DFT results

## PbSnTe$_{2}$ (R$\bar{3}$m), temperature: 600, doping: 19
r2SCAN with spin-orbit coupling results
electron conductivity effective mass at 600 K and a carrier concentration of 10¹⁹ cm⁻³: 0.10 m0
(S²σ)_max for electron doping (CRTA, τ = 10 fs, T = 600 K): 46.3 μW/(cm K²)
(S²σ)_max for electron doping along the highest-PF axis (CRTA, τ = 10 fs, T = 600 K): 47.4 μW/(cm K²)
conductivity mass of holes (p = 10¹⁹ cm⁻³, T = 600 K): 0.10 m0
peak thermoelectric power factor (PF) for holes at 600 K with a constant relaxation time of 10 fs: 115.9 μW/(cm K²)
maximum p-type power factor along the best axis at 600 K (τ = 10 fs): 118.7 μW/(cm K²)